Computed values

According to PBE+D3(BJ), P substituting for Se (next to 3 Ta) in WTaS2Se2 (space group P3m1) (1 in 8) has an a-axis length of 3.284 Å, a unit-cell parameter c of 12.31 Å, an average distance from the impurity site to the 3 nearest atoms of 2.454 Å and a ΔV_atom/V_atom of -0.719 %. At the PBE level, a two-dimensional structure of Bi2Sb2Se5S shows a ⟨dNN⟩ of 2.851 Å, a thickness between the outermost atoms of 6.977 Å, an a-axis length of 4.101 Å, a unit-cell edge length b of 7.111 Å, an avg. distance from S to its 3 NNs of 2.979 Å and an avg. distance from Se to its 3 NNs of 2.880 Å. According to PBE, Fe8CN (space group Fm-3m) has a D_calc of 7.220 g/cc, a ⟨dNN⟩ of 2.050 Å, an a-axis length of 7.577 Å, an avg. distance from N to its 6 NNs of 1.892 Å and an avg. distance from C to its 6 NNs of 1.897 Å. According to SevenNet-l3i5 (machine-learned potential), C substituting for P (CP) in BP (space group P63/mmc) (1 in 18) (remark: doubtful: it includes the strain energy of another functional's geometry) has an energy of substitution of 1.79 eV. At the PBE level, a (0001) slab of Al2O3 (about 9 Å thick, with Ga for the outermost Al) shows a computed minimum direct band gap of 3.962 eV. According to r2SCAN, As substituting for S (AsS) in tetragonal SiS2 (25% As) has a net spin magnetic moment per cell of 1 μ_B and a largest atomic spin magnetic moment of 0.308 μ_B. At the PBEsol level, the (0001) surface plane of alpha-quartz GeO2 (5.7 Å film) shows an IP of 8.15 eV. At the PBEsol level, the (11-20) surface of CdSiCTe (space group P3m1) (5.8 Å film) (remark: doubtful: the gap is so narrow that the bands may be crossed or inverted) shows a computed band gap of 0.04 eV. According to r2SCAN, ScInGaAl2N5 (space group Cm) has a computed band gap of 2.56 eV. According to PBE, a (101) film of Hf2Ge (about 8 Å thick, with Al for the outermost Hf) has a work function Φ of 4.24 eV. According to PBEsol, Sb substituting for Si (SbSi) (site 2 of 3) in a sheet of Si3H (1 in 24) (remark: doubtful) has a net spin magnetic moment per cell of 0.327 μ_B and a largest atomic spin magnetic moment of 0.007 μ_B. According to r2SCAN, the neutral Nb self-interstitial (Nb_i) in Na2TaNbO6 (space group C2) (30-atom cell) has a net spin magnetic moment per cell of 1 μ_B and a largest atomic spin magnetic moment of 0.693 μ_B. At the PBE+D3 level, the (110) surface plane of ordered CdS0.5Se0.5 (space group P4/mmm) (8.3 Å film) (remark: doubtful: it includes the strain energy of another functional's geometry) shows a surface energy of 0.62 J m-2. According to LDA, In substituting for Ge (InGe) in GeSi3C3Sn (space group P3m1) (1 in 4) has a N(E) within ~0.4 eV of EF of 0.175 states/eV per atom. At the HSEsol level, the (10-10) surface plane of hexagonal InN (15.3 Å film) shows a computed minimum direct band gap of 0.808 eV. Measurements on bulk InN (P63mc) find a band gap of 0.69 eV. According to PBE, Hf substituting for Lu (HfLu) in rocksalt LuBi (6.25% Hf) has a N(E) within ~0.4 eV of EF of 0.203 states/eV per atom.